Computed values

cubic Ga2CdO4 in #227, lattice fixed to that of CdIn2O4 | PBEsol (remark: doubtful) | average high-frequency dielectric constant: 5.962 | long-wavelength index of refraction (isotropic average): 2.442
ZrTi7C2N2 in Imm2 | OFR2 | E_f: -1.10 eV per atom